Simulation summary

With r²SCAN, we obtain for an O atom (bonded to 2 In, 1 Ga and 1 Zn at 1.88 to 2.36 Å) in amorphous In-Ga-Zn-O (In:Ga:Zn = 1:1:4) (defect-free, quenched sample 4) (remark: such values missed their lab check; a learned potential made the glass) a ¹⁷O quadrupole coupling C_Q (eQV_zz/h) of 1.77 MHz and a η (EFG) of 0.83. With r2SCAN + SOC, we obtain for ZrPtAl [P-62m] (r2SCAN structure) a Sharvin conductance per unit area through the (0001) plane of 0.579 ×10¹⁵ S/m², a Sharvin conductance per unit area through the (10-10) plane of 0.265 ×10¹⁵ S/m², a Sharvin conductance per unit area through the (11-20) plane of 0.259 ×10¹⁵ S/m² and a Sharvin conductance per unit area through the (10-11) plane of 0.517 ×10¹⁵ S/m². Calculations on the krypton–antimony neutral-atom pair in isolation (lowest electronic state found, relative to the separate atoms) with scalar-relativistic r2SCAN (remark: not checked against measurements) yield an interatomic potential energy U(r) at r = 1.3 Å of 72.73 eV, an interatomic potential energy U(r) at r = 1.4 Å of 50.76 eV, an interatomic potential energy U(r) at r = 1.5 Å of 35.48 eV, an interatomic potential energy U(r) at r = 1.6 Å of 24.82 eV, an interatomic potential energy U(r) at r = 1.8 Å of 12.30 eV and an interatomic potential energy U(r) at r = 2 Å of 6.332 eV. Calculations on Na incorporated on the C sublattice (Na_C) in 4H-SiC [P6_3mc] (on the 2b site with 4 Si neighbours at a mean 1.88 Å) with r²SCAN (remark: the spin is unsure; this charge state isn't settled) yield a Na site-projected magnetic moment inside the PAW augmentation sphere, defect charge +2 of 0.01 μB. Calculations on an O atom (bonded to 2 In and 1 Ga at 1.80 to 2.12 Å) (the higher in coupling of 2 such) in amorphous In-Ga-Zn-O (In:Ga:Zn = 2:2:1) (defect-free, quenched sample 2) with r2SCAN with semicore states (remark: such values missed their lab check; a learned potential made the glass) yield a ¹⁷O quadrupole coupling C_Q (eQV_zz/h) of 4.33 MHz. With HSE06 on r2SCAN+rVV10 geometries, we obtain for tetragonal P42/nmc Hf0.5Zr0.5O2 co-doped with Al on 12.5% of cation sites and F on 6.25% of anion sites (stress-free, one quasi-random Hf14Zr14Al4O60F4 cell) (remark: not checked against measurements; a more distorted form of the stress-free polar phase is lower; the tetragonal cell is distorted, and is tetragonal only on average) an E_HOMO − E_HOMO(polar Pca2_1 phase), anion-aligned of -0.03 eV and a CBM relative to the polar Pca21 phase's CBM, anion-aligned of 0.05 eV. Calculations on the wet-etch step in which H3PO4 in water breaks the Si-O bond of the SiO2 cluster model SiF3-OSi(OH)3 (3 further explicit waters, etchant at 1 mol/L, associative path) with r2SCAN-D4/SMD//B3LYP-D4 (remark: this method missed its lab check) yield an effective activation Gibbs energy at 25 °C (maximum rise above the lowest preceding minimum, reactants included) of 34.1 kJ/mol and a log10 of the per-bond transition state theory rate in s⁻¹ at 25 °C in 1 M etchant of 6.8. Calculations on Pt-for-W substitution in a freestanding 2H-phase WSe2 monolayer with r2SCAN+rVV10 (remark: such values missed their lab check) yield a (2-/-) CTL above the VBM of 2.07 eV, a (2-/-) CTL below the CBM of -0.37 eV and a (-1/-2) charge transition level relative to the vacuum level of -3.27 eV. Calculations on a stack of amorphous SiO2 on amorphous InGaZnO4 (model 2) (interface 1) with r²SCAN (remark: one small model of the interface; the same calculation in HSE06 missed its lab check) yield a height of the valence band edge of amorphous InGaZnO4 above that of amorphous SiO2 of 1.45 eV and a height of the amorphous SiO2 conduction band edge above that of amorphous InGaZnO4 of 3.40 eV. Calculations on defective monoclinic ZrO2 (P21/c) containing non-charge-compensated O vacancies, 3.12% of O sites (clamped to the polar phase's (001) plane at 0% biaxial strain, in its own lowest orientation, Zr32O62 cell) with r2SCAN+rVV10 yield a CN_eff(Zr) of 6.5, an average first-shell bond length of Zr of 2.140 Å, a CN_eff(O) of 3.4 and an average first-shell bond length of O of 2.140 Å. With r²SCAN, we obtain for an In atom (bonded to 7 O; to 6 O without the defect; 2.81 Å from the defect) at interstitial H (charge -1; as a hydroxyl; nearest metals Zn at 2.4 Å, Zn at 2.5 Å, In at 2.6 Å, In at 2.6 Å and In at 2.8 Å) in amorphous indium-zinc oxide (1:2 In:Zn) (remark: such values missed their lab check, which had only other elements; a learned potential made the glass; it may ionize in a larger cell; metals trap two of the electrons, and in HSE06 such forms are almost never as stable as charge +1; includes a lasting rearrangement of the glass) a ¹¹⁵In C_Q of 163 MHz and a η (EFG) of 0.76. Calculations on a C atom (bonded to 3 H and N; one of 8 alike) of intact adsorbed Ti(NMe2)4 on Mo(110) (clean surface) (coverage 0.89 per nm²) with RPBE ΔSCF on r2SCAN+rVV10 geometries (remark: its lab check passed, but had no case like this; the hole is probably overscreened in this small cell; a charge-transfer final state, so the main line may lie higher) yield a C 1s core-level binding energy (CLBE, Fermi-level reference, aligned to one measured peak) of 286.18 eV. Calculations on WC-type NbN (r2SCAN structure) with r2SCAN + SOC yield a resistivity–mean free path product for transport along a, constant-λ approximation of 84.3 ×10⁻¹⁶ Ω m², a ρ₀λ product along c (constant mean free path approximation) of 121 ×10⁻¹⁶ Ω m² and a constant-mean-free-path ρλ (harmonic mean over the three principal axes) of 93.8 ×10⁻¹⁶ Ω m². Calculations on the aqueous equilibrium [Cu(H2O)6]²⁺ + C2O4²⁻ ⇌ [Cu(C2O4)(H2O)4] + 2 H2O (ligand, in any protonation state: oxalate) with PBE0-D3(BJ)/SMD//B3LYP-D4 with no outer waters (remark: the same calculation in ωB97M-V/SMD missed its lab check; the method's mean absolute error on like measurements is 8.8 log units) yield a decadic logarithm of the complexation constant at 25 °C of 18.7. With harmonic transition-state theory on RPBE//rev-vdW-DF2, we obtain for the reaction cyclo[CH2CH2CH2CH2CH2]* → cyclo[CH2CH2CH2CH2CH]* + H* on Al-terminated γ-TiAl(110) (remark: the reactant is unbound in this method, so this means little) a log10 of the rate constant of the forward reaction in s⁻¹ at 200 °C of -5.1, a log10 of the rate constant of the forward reaction in s⁻¹ at 300 °C of -2.1 and a log10 of the rate constant of the forward reaction in s⁻¹ at 400 °C of 0.0. With r2SCAN ΔSCF on r2SCAN+rVV10 geometries, we obtain for an O atom (in C5MoO5; bonded to C; accepting an H bond from O; one of 4 alike) of the adsorbed product of the step Mo(CO)6 → Mo(CO)5* + CO on α-cristobalite SiO2(101) with 4.9 single silanols per nm² (coverage 0.61 per nm²) (remark: not checked against measurements; the product may have lower forms) a core-level O 1s binding-energy shift (relative to O bonded to C in gaseous hexacarbonylmolybdenum) of -1.04 eV, an initial-state part of the O 1s shift (relative to O bonded to C in gaseous hexacarbonylmolybdenum) of -0.38 eV and a final-state (screening) part of the O 1s shift (relative to O bonded to C in gaseous hexacarbonylmolybdenum) of -0.66 eV. With HSE06, we obtain for an O vacancy in amorphous InGaZnO4 of low density (5.53 g/cm³) (mean over 3 sites with 1 In + 1 Ga + 1 Zn around the O site) (remark: a learned potential made the glass; not checked against measurements; the RPA puts such levels lower in energy; some of its traps are shallow in r2SCAN, and may ionise in a larger cell) a (0/2+) CTL below the CBM of 0.29 eV, a thermodynamic transition level ε(+2/0) measured downwards from the CBM, after any downhill hop in each charge state of -0.11 eV and an EC − ε(+2/0), both charge states at one site of 0.29 eV. Calculations on the reaction Si-Si + HF → Si-F + H-Si of one molecule with one Si-Si bond in amorphous SiOₓ with x = 1.75 (modelled as Si40O70) (at one 2.38 Å bond picked as typical, with the attacked Si bonded to 3 O and 1 Si, and the leaving Si to 3 O and 1 Si at angles of 109°, 110° and 117° to the bond, at the transition state) with r2SCAN+rVV10 (remark: the glass is a bond-switching model; other bonds change too) yield a net atomic charge on the attacked Si (Bader) of 3.08 e, a Bader charge on the leaving Si atom of 2.64 e, a Bader charge q of the F from the incoming molecule of -0.74 e and a net Bader charge on the transferring H of -0.11 e. Calculations on the Si–N complex (Si_Ge–N_Ge) in α-Ge (net spin 0 μB at charge +1 and 1 μB at charge 0) with HISS (remark: such barriers missed their lab check, and real ones can be far lower) yield a classical barrier for hole capture at charge state 0 (configuration-coordinate diagram) of 0.11 eV and a Marcus barrier for hole capture in charge state 0 of 0.05 eV. Calculations on an O-site vacancy at the (100)-plane 180° domain wall in Pca2₁ orthorhombic ZrO2 (with the tetragonal pattern reversed and the polar layers in register, charge 0, defect at (0.25, 0.75, 0.25) of the non-polar parent's cell, 3-fold O site, one defect per 51 Å² of wall, wall moving with oxygen crossing the cation plane) with LDA on r2SCAN+rVV10 geometries (remark: not checked against measurements; the wall slides freely from some places) yield an Ea for domain-wall motion past the defect (overall, easy direction) of 0.445 eV and a ΔE_barrier for the DW to pass the defect, overall, harder direction of 0.479 eV. With B2GP-PLYP-D3(BJ)//ωB97X-D3(BJ), we obtain for the gas-phase ion-pair formation e⁻ + BMe2(OSiMe3) → BMe2⁺ + OSiMe3⁻ + e⁻ (remark: not checked against measurements) a thermochemical threshold at 0 K of 9.47 eV. With transition-state theory on r2SCAN+rVV10, we obtain for the reaction [C2H5S]* + Ru(EtCp)2 → EtCp* + [C2H5S]Ru(EtCp) (Ru(EtCp)2 = bis(ethylcyclopentadienyl)ruthenium) at a full inhibitor layer of ethanethiol (bound by EtSH → C2H5S* + ½ H2; 6.1 per nm²) on bare Cu(111) slab (1.48 nm² cell, gas at 10 Pa) (remark: not checked against measurements; a higher saddle may lie on the way; a surface atom is drawn up, over an unknown barrier; an inhibitor lifts off the surface, over an unknown barrier; from a constrained structure, not a true saddle; with estimated vibrations) a common logarithm of the net per-site reaction rate in s⁻¹ at 150 °C, competition from other reactions ignored of -48.6, a common logarithm of the net per-site reaction rate in s⁻¹ at 250 °C, competition from other reactions ignored of -38.6 and a common logarithm of the net per-site reaction rate in s⁻¹ at 350 °C, competition from other reactions ignored of -31.9. Calculations on Al–Sb bond oxidation in Al(OH)2(H2O)-SbH2 (AlSb cluster model) by aqueous H2O2 (3 further explicit waters, etchant at 1 mol/L, multistep oxidation) with ωB97M-V/C-PCM//B3LYP-D4 (remark: this method missed its lab check; the metal has fewer neighbors than in many solids, so may react far more easily than its film; the metal may hold too few waters; ωB97M-V's barriers on metals are below measured ones) yield an effective activation Gibbs energy at 25 °C (maximum rise above the lowest preceding minimum, reactants included) of 58.0 kJ/mol and a log10 of the per-bond transition state theory rate in s⁻¹ at 25 °C in 1 M etchant of 2.6. With HSE06, we obtain for the C–Al complex (C_O–Al_In) in bixbyite In2O3 [Ia-3] (in its lowest form at each charge) (remark: it may have changed its form; not checked against measurements) a defect level E(+4/+2) − Ev, hydrostatic strain with ΔV/V₀ = +1.5% of 2.294 eV.